[r2SCAN ΔSCF on r2SCAN+rVV10 geometries] hydroxylated m-ZrO2(-111) slab with 4.5 bridge-bonded OH per nm² of surface, surface Zr atom (bonded to 6 O, and to F of the adsorbate; 1.5 Å below the adsorbate-free surface's top heavy atom; one of 2 alike) beside intact adsorbed WF6, surface coverage 0.75 nm⁻² (remark: its lab check passed, but had no case like this; its calibration, in a metal, may not carry over; a bond of the surface opens; less sure for a transition metal in a compound): Zr 3d5/2 core ionization energy (relative to the vacuum level of the surface with no adsorbate, calibrated using one experimental peak) = 186.31 eV